First-principles data

At the DFT (r2SCAN) level, zincblende CdTe [F-43m, cubic] (-1.6% uniaxial strain along [001]) shows a strain-induced change in total energy of 0.652 meV per atom and a uniaxial stress (tension positive) of -0.360 GPa.